Simulation summary

compound & symmetry & case & functional & mean screening shift of P 2p3/2 [eV] \\
\hline
BaCu$_8$P$_4$ & I4/m, #87 & element: P & r2SCAN & -0.02 \\